| compound | space group | system | method | lowest optical-branch frequency at the BZ center (negative for an imaginary mode) [cm^-1] |
|---|---|---|---|---|
| NbSiC2 | P3m1 | - | PET-OMAD-S (machine-learned potential) | 39.19 |
| NiSbTe4 | P2/m | - | PET-OMat-S (machine-learned potential) | 30.43 |
| AuInO2 | R-3m | - | DFT (PBEsol) | 96.02 |
| ordered In0.5Al0.5N | Pmn21 | on the lattice of GaAlN2 | DFT (PBEsol) | 85.21 |